Simulation summary

When N on C's site next to interstitial O in 4H-SiC (P63mc) (in its lowest form at each charge) is calculated with DD-r²SCAN (remark: not checked against measurements), the lowest eigenvalue of the elastic dipole tensor in charge state +1, with the Fermi level at the VBM (positive for lattice expansion) is -4.0 eV, the intermediate principal component of the defect elastic dipole in charge state +1, Fermi energy at the valence-band maximum, positive for a defect that expands the host is 4.0 eV and the highest elastic dipole principal value for the defect with charge +1, Fermi level at the top of the valence band (expansion positive) is 30.2 eV.